DFT results

Task: estimate the r²SCAN result for trigonal BiGeSbO6 [P312].
Answer: electron effective mass 0.45 electron masses

Q: What does r²SCAN give for trigonal KTlTcF6 [P-31c]?
A: The distance to the next valence band of its spin is 0.00 eV.

Q: What does r²SCAN give for monoclinic Y2ScZr3N6 [C2/m]?
A: The mean Bader charge (Y) is 1.83 e, the mean Bader charge (Sc) is 1.78 e, the mean Bader charge (Zr) is 2.10 e and the mean Bader charge (N) is -1.96 e.

Task: estimate the r²SCAN+rVV10 result for Cs2CeS2Br2 [I4/mmm].
Answer: energy above hull 90 meV/atom, cohesive energy 4.12 eV/atom and density 4.09 g/cm³

Task: estimate the r²SCAN result for monoclinic Ca2Cu2ZrS5 [C2/m].
Answer: energy above hull 11 meV/atom, cohesive energy 4.83 eV/atom and density 3.93 g/cm³

Task: estimate the r²SCAN+U result for orthorhombic Mg3CoO4 [Cmmm].
Answer: largest spin moment within a sphere 2.61 μB

Task: estimate the r²SCAN result for BaSr2WN4 [Pmn21].
Answer: mean Bader basin volume (Ba) 28.1 Å³, mean Bader basin volume (Sr) 19.6 Å³, mean Bader basin volume (W) 13.4 Å³ and mean Bader basin volume (N) 20.5 Å³

Task: estimate the r²SCAN result for Ca2Zn3Ga2 [C2/m].
Answer: interband ε2 (3 eV) 9.6 and interband ε2 (5 eV) 5.4

Q: What does r²SCAN give for orthorhombic TiCoAl [Pnma]?
A: The permittivity at 633 nm (ε1) is -2.2 and the permittivity at 633 nm (ε2) is 29.

Q: What does r²SCAN give for monoclinic La3CoSn3 [C2/m]?
A: The resistivity times mean free path along worst axis is 122 ×10⁻¹⁶ Ω m².

Q: What does r²SCAN give for monoclinic La6Ag3N [P21/c]?
A: The mean Bader charge (La) is 1.07 e, the mean Bader charge (Ag) is -1.51 e and the mean Bader charge (N) is -1.86 e.

Task: estimate the r²SCAN result for hexagonal Ti3Pt3Al2 [P63/mcm].
Answer: states at the Fermi level 0.48 per eV per atom

Q: What does r²SCAN give for rhombohedral Y2NiIr3 [R-3m] (remark: metallic, and in good metals electrons carry most of the heat)?
A: The bulk over shear modulus is 2.42, the longitudinal sound speed is 4.76 km/s, the transverse sound speed is 2.45 km/s, the mean sound speed is 2.75 km/s, the Debye temperature is 317 K and the minimum lattice thermal conductivity is 0.81 W/(m K).

Q: What does r²SCAN give for orthorhombic Ba5Sr2Ag [Pbam]?
A: The formation energy is -0.04 eV per atom.

Task: estimate the r²SCAN+rVV10 result for triclinic MgAl2Te2Se2 [P1].
Answer: theoretical least direct gap slope with log volume 2.11 eV and hydrostatic bulk modulus 34.6 GPa

Q: What does r²SCAN give for hexagonal Y3Cu11Si4 [P63/mmc]?
A: The nearest neighbours (Cu–Si) is 2.35 Å and the nearest neighbours (Y–Si) is 2.88 Å.